formula & system & functional & remark & reaction energy (electronic) [eV] & Gibbs free energy change at 200 °C for gaseous reactants and products each at 1 bar [eV] & Gibbs free energy change at 300 °C for gaseous reactants and products each at 1 bar [eV] & Gibbs free energy change at 400 °C for gaseous reactants and products each at 1 bar [eV] \\
\hline
the reaction RuCp2(g) + CH3CH(CH3)OH(g) → Ru(s) + 2 CpH(g) + CH3C(CH2)OH(g) & - & rev-vdW-DF2 & this method missed its lab check, putting depositions too far uphill & 1.24 & 0.20 & 0.00 & -0.19 \\
reaction 5/2 [Al(N(CH3)2)3]2(g) + TaBr5(g) → Ta(s) + 5 Al(N(CH3)2)2Br(g) + 5 CH3NCH2(g) + 5/2 H2(g) & - & RPBE//rev-vdW-DF2 & this method missed its lab check, putting depositions too far uphill & 6.15 & -2.33 & -3.88 & -5.43 \\
reaction Ni(dmap)2(g) + 2 SiH2I2(g) → NiSi2(s) + 2 CH3N(CH3)CH2C(CH3)O(g) + H2(g) + 4 HI(g) & dmap: 1-dimethylamino-2-propoxide & RPBE//rev-vdW-DF2 & this method missed its lab check, putting depositions too far uphill & 1.66 & -1.81 & -2.43 & -3.05 \\
the reaction Mo(PhEt)2(g) + 16 H2O(g) → Mo(s) + 16 CO(g) + 26 H2(g) & PhEt: ethylbenzene & RPBE//rev-vdW-DF2 & this method missed its lab check, putting depositions too far uphill & 24.69 & 3.21 & -0.10 & -3.47 \\
reaction 48/13 Al3Ta(s) + Ta((CH3)3CN)(N(CH3)2)3(g) → 23/13 Al4C3(s) + 4 AlN(s) + 61/13 TaC(s) + 27/2 H2(g) & - & optB88-vdW//rev-vdW-DF2 & this method missed its lab check, putting depositions too far uphill & -12.37 & -21.82 & -23.14 & -24.50 \\
reaction Cu(P(CH3)3)Cp(g) + 9/2 [AlH(CH3)2]2(g) → CuAl2(s) + AlCp(g) + 6 Al(CH3)3(g) + P(CH3)3(g) + 9/2 H2(g) & - & rev-vdW-DF2 & this method missed its lab check, putting depositions too far uphill & 2.77 & -2.29 & -3.25 & -4.21 \\
reaction Ir(C2H4)2Cp(g) + 25/2 O3(g) → Ir(s) + 2 C2H4(g) + 5 CO2(g) + 25/2 O2(g) + 5/2 H2O(g) & - & r2SCAN+rVV10//rev-vdW-DF2 & this method missed its lab check, putting depositions too far uphill & -48.69 & -54.49 & -55.73 & -56.94 \\
reaction MoO2Cl2(g) + 8 SiHCl3(g) → MoSi2(s) + 3 SiCl4(g) + 2 SiCl3OH(g) + SiCl2(g) + 6 HCl(g) & - & r2SCAN+rVV10//rev-vdW-DF2 & this method missed its lab check, putting depositions too far uphill & 1.91 & 0.35 & 0.01 & -0.32 \\
reaction NbCp(CO)4(g) + 11/3 SiH2I2(g) → NbSi2(s) + 5/3 SiI4(g) + 5/3 CH3CCH(g) + 4 CO(g) + 5/2 H2(g) + 2/3 HI(g) & - & rev-vdW-DF2 & this method missed its lab check, putting depositions too far uphill & 4.56 & 0.62 & -0.14 & -0.89 \\
reaction TiCpCl3(g) + 10 SiHCl3(g) → TiSi2(s) + 7 SiCl4(g) + SiCl2(g) + 5/2 C2H4(g) + H2(g) + 3 HCl(g) & - & optB88-vdW//rev-vdW-DF2 & this method missed its lab check, putting depositions too far uphill & 5.10 & 3.39 & 3.02 & 2.66 \\
reaction Rh(Me-amd)(CO)2(g) + 3 O2(g) → Rh(s) + 4 CO2(g) + 2 HCN(g) + 7/2 H2(g) & Me-amd: N,N'-dimethylacetamidinate & rev-vdW-DF2 & this method missed its lab check, putting depositions too far uphill & -9.36 & -13.29 & -13.95 & -14.62 \\
reaction IrH(PF3)4(g) + 1/2 Si2H6(g) → IrSi(s) + 4 PF3(g) + 2 H2(g) & - & r2SCAN+rVV10//rev-vdW-DF2 & this method missed its lab check, putting depositions too far uphill & 1.36 & -2.04 & -2.67 & -3.30 \\
conversion of Rh(CH2CHCH2)3(g) + Al(CH3)3(g) into RhAl(s) + 2 CH3CHCH2(g) + 3 C2H4(g) & - & RPBE//rev-vdW-DF2 & this method missed its lab check, putting depositions too far uphill & -2.38 & -4.52 & -4.95 & -5.36 \\
reaction Ta(N(CH3)2)5(g) + 4 SiH3Cl(g) → TaSi2(s) + 2 SiH2Cl2(g) + 5 CH3NCH2(g) + 13/2 H2(g) & - & RPBE//rev-vdW-DF2 & this method missed its lab check, putting depositions too far uphill & 3.69 & -2.91 & -4.08 & -5.26 \\
reaction Ta((CH3)3CN)(N(CH3)2)3(g) + 3 Al(CH3)3(g) → Al3Ta(s) + CH3C(CH2)CH3(g) + 3 CH3NCH2(g) + 4 C2H4(g) + HCN(g) + 7 H2(g) & - & optB88-vdW//rev-vdW-DF2 & this method missed its lab check, putting depositions too far uphill & 10.65 & 2.19 & 0.74 & -0.71 \\
reaction 2 Co(CO)3(NO)(g) + 9 AlH(CH3)2(g) → Co2Al9(s) + 2 HCN(g) + 8 CO(g) + 19/2 H2(g) + 14 CH3(g) & - & r2SCAN+rVV10//rev-vdW-DF2 & this method missed its lab check, putting depositions too far uphill & 23.74 & 8.75 & 6.11 & 3.48 \\
reaction TiCl4(g) + 7/2 [AlI3]2(g) + 13/2 H2(g) → Al3Ti(s) + 4 AlClI2(g) + 13 HI(g) & - & r2SCAN+rVV10//rev-vdW-DF2 & this method missed its lab check, putting depositions too far uphill & 15.43 & 10.33 & 9.39 & 8.47 \\
reaction Ru(MeCp)2(g) → Ru(s) + 17/2 C(s) + 7/2 CH4(g) & - & optB88-vdW//rev-vdW-DF2 & this method missed its lab check, putting depositions too far uphill & -4.69 & -6.21 & -6.49 & -6.76 \\
reaction 2 RuAl(s) + Al(CH3)3(g) → Ru2Al3(s) + 3/4 C(s) + 9/4 CH4(g) & - & RPBE//rev-vdW-DF2 & this method missed its lab check, putting depositions too far uphill & -1.98 & -2.27 & -2.34 & -2.40 \\
reaction 2 RuCl4(g) + 3 SiHCl3(g) + 7 H2(g) → Ru2Si3(s) + 17 HCl(g) & - & RPBE//rev-vdW-DF2 & this method missed its lab check, putting depositions too far uphill & -0.01 & -3.21 & -3.87 & -4.53 \\
reaction CoCp(CO)2(g) + 2 SiHCl3(g) + 1/2 H2(g) → CoSi(s) + SiCl4(g) + CpH(g) + 2 CO(g) + 2 HCl(g) & - & RPBE//rev-vdW-DF2 & this method missed its lab check, putting depositions too far uphill & 1.91 & 0.25 & -0.08 & -0.41 \\
the reaction 3/4 [Al(N(CH3)2)3]2(g) + IrCl(CO)3(g) → IrAl(s) + 1/2 Al(N(CH3)2)Cl2(g) + 4 CH3NCH2(g) + 3 CO(g) + 2 H2(g) & - & rev-vdW-DF2 & this method missed its lab check, putting depositions too far uphill & 6.20 & -0.29 & -1.45 & -2.61 \\
the reaction [NiCl2]2(g) + 8 SiHCl3(g) → Ni2Si(s) + 7 SiCl4(g) + 4 H2(g) & - & optB88-vdW//rev-vdW-DF2 & this method missed its lab check, putting depositions too far uphill & -5.92 & -6.06 & -6.06 & -6.07 \\
reaction Co(acac)3(g) + Al(CH3CH(CH2)CH3)3(g) → CoAl(s) + 3 CH3C(CH2)CH3(g) + 3 CH3CCH(g) + 6 CO(g) + 6 H2(g) & acac: acetylacetonate & RPBE//rev-vdW-DF2 & this method missed its lab check, putting depositions too far uphill & 12.33 & -1.35 & -3.76 & -6.17 \\
the reaction Co(acac)2(g) + 2 SiH3CH3(g) → CoSi2(s) + 2 C2H4(g) + 2 C2H2(g) + 4 CO(g) + 7 H2(g) & acac: acetylacetonate & rev-vdW-DF2 & this method missed its lab check, putting depositions too far uphill & 11.06 & 1.68 & 0.04 & -1.62 \\
the reaction Ni(PF3)4(g) + SiH4(g) → NiSi(s) + 4 PF3(g) + 2 H2(g) & - & rev-vdW-DF2 & this method missed its lab check, putting depositions too far uphill & 0.70 & -2.32 & -2.88 & -3.44 \\
reaction 1/2 [RhCl(PF3)2]2(g) + 3/2 SiH2Cl2(g) → RhSi(s) + 2 PF3(g) + 1/2 SiCl2(g) + 3 HCl(g) & - & r2SCAN+rVV10//rev-vdW-DF2 & this method missed its lab check, putting depositions too far uphill & 2.29 & -0.34 & -0.83 & -1.33 \\
the reaction Ni(PF3)4(g) + AlH3(N(CH3)3)(g) → NiAl(s) + N(CH3)3(g) + 4 PF3(g) + 3/2 H2(g) & - & r2SCAN+rVV10//rev-vdW-DF2 & this method missed its lab check, putting depositions too far uphill & 1.34 & -2.06 & -2.70 & -3.33 \\
reaction TiBr4(g) + 2 SiHCl3(g) + 2 H2(g) → TiSi(s) + SiCl4(g) + 4 HBr(g) + 2 HCl(g) & - & RPBE//rev-vdW-DF2 & this method missed its lab check, putting depositions too far uphill & 4.80 & 3.53 & 3.28 & 3.04 \\
reaction 3 Mo(C6H6)2(g) + 6 SiH2I2(g) → Mo3Si(s) + 6 C6H6(g) + SiI4(g) + 4 SiI2(g) + 6 H2(g) & - & rev-vdW-DF2 & this method missed its lab check, putting depositions too far uphill & -0.94 & -6.46 & -7.54 & -8.62 \\
reaction 2 Ta(CH3)3Cl2(g) + 26/7 [AlH(CH3)2]2(g) → Ta2Al(s) + 17/7 Al(CH3)3(g) + 43/14 Al(CH3)2Cl(g) + 13/14 AlH(CH3)Cl(g) + 13/2 CH4(g) & - & rev-vdW-DF2 & this method missed its lab check, putting depositions too far uphill & -4.73 & -9.04 & -9.97 & -10.88 \\